Computed values

| formula | space group | case | functional | calculated bandgap energy [eV] |
|---|---|---|---|---|
| Rb2AgAuC4 | P-4m2 | 2 + 2 superlattice | evGW0@r²SCAN | 4.17 |